Calculated properties

According to DFT (r2SCAN), the (110) surface of NiVO₄ (C2/c) (4.5 Å film) has a magnetic moment per atom of 0.2 μB per atom. At the DFT (r2SCAN) level, tin-site gallium (next to 2 Si and 2 Sn) in Sn₂GeSi₁₁ (P1) (1 in 4) shows a unit cell dimension a of 3.869 Å, a unit-cell parameter b of 8.902 Å, a lattice parameter c of 9.718 Å, an average of the 4 shortest interatomic distances from the doping site of 2.511 Å and a lattice volume change on a per-atom basis of -1.618 %. According to vdW-DF2, a sheet of Pt2SSe3 (Pm) (2 layers) (remark: doubtful) has a VBM depth below vacuum of 5.7 eV. According to r2SCAN+rVV10, neutral tin on the lead site (site 5 of 5) in Pb₅SnS₅Te (P3m1) (36-atom cell) has a mean radial displacement of the defect's first coordination shell (positive outward) of -0.102 Å and a largest atomic shift in the host crystal of 0.106 Å. At the SevenNet-0 (machine-learned potential) level, RhCo₂Ni (P3m1) shows an average volume per atom of 12 Å³ per atom. According to r2SCAN50, Ca4MnHgO6 (C2/m) has a calculated electronic band gap of 4.9 eV. According to DFT (PBEsol), the (100) surface of Mg₄RhCu (I422) (6.3 Å film) has a DOS near E_F (about ±0.2 eV) of 0.427 states/eV per atom. According to r2SCAN+rVV10, bismuth-site zinc in trirutile-type MgBi₂O₆ (1 in 8) has a substitution energy E_sub of 4.2 eV. According to PET-OMat-S (machine-learned potential), Ir2MnTe6 (C2/m) has a bulk modulus K of 87 GPa. At the hybrid DFT (HSE06) level, the (010) surface of TaRh₂ (Cmmm) (6.0 Å film) (remark: doubtful) shows an E_vac − E_F of 4.8 eV. At the BEEF-vdW level, CaBi2O4 (Fdd2) shows a m_e* of 0.49 mₑ. According to evGW0@r2SCAN, stannite Cu₂HgSiTe₄ (I4̄2m) has a calculated largest energy gap near the Fermi level of 0.412 eV and a calculated E_gap (HOMO-LUMO) of 0.412 eV. At the DFT (r2SCAN) level, germanium-site nickel in TaGe₂ (P3₂12) (1 in 18) (remark: doubtful: the average over energy may be far from the value at the Fermi level itself, and can even change the other way) shows a DOS near E_F (about ±0.4 eV) of 0.320 states/eV per atom. According to PET-MAD-S 1.6 (machine-learned potential), Ag₃InSn₂ (Cmcm) (remark: without LO-TO splitting) has an ω_max(Γ) of 178 cm⁻¹. At the hybrid DFT (HSE06) level, aluminum-site silicon in CuAlI₄ (I4̄) (1 in 5) shows a substitution energy E_sub of 3.0 eV. At the r2SCAN+rVV10 level, a two-dimensional structure of MoSSe (Pmma) (2 layers) shows a VBM depth below vacuum of 5.5 eV.